an intermediate of the gas-phase oxidative addition Ir(hfac)(CO) + CH4 → IrH(hfac)(CH3)(CO) (singlet, with both the old and the new bonds; hfac: hexafluoroacetylacetonate) was studied in ωB97M-V//ωB97X-D3(BJ) (remark: not checked against measurements), where its H − H(separated reactants) at 298 K equals -92.3 kJ/mol. an In dangling bond (backed by two P and one O) with added OH near the interface of Al2O3 on In-terminated InP(001) (depth 0.4 Å in InP from interface 1, upper cation-terminated InP(001)/Al2O3 interface) was studied in HSE06 (remark: one site in one model; includes a wider rearrangement of the stack; the site was built around H, so may be tight; a lower structure may be missing; the passivant also bonds to other atoms; not checked against measurements), where its ΔE_pass vs. O2 and H2 molecules, Fermi level at the InP midgap (exothermic < 0) equals -2.92 eV and its ΔE_pass for H2O → 1/2 H2 passivation (exothermic < 0), EF at midgap of InP equals -0.30 eV.